| Compound | System | Method | Remark | Energy cost of removing a neutral fluorine atom with all atomic positions fixed [eV] |
|---|---|---|---|---|
| aminated monoclinic HfO2(001), with 3.8 bridging NH2 and 3.8 bridging OH per nm², then modified (added HF: 0.9 per nm²) | recoil ejection of F from the surface, kick along the outward normal to the F atom, which has 2 F-Hf bonds to the surface and lies 1.60 Å below the highest atom, 1.06 nm² cell at 0 K | RPBE on r²SCAN geometries | not checked against measurements | 6.88 |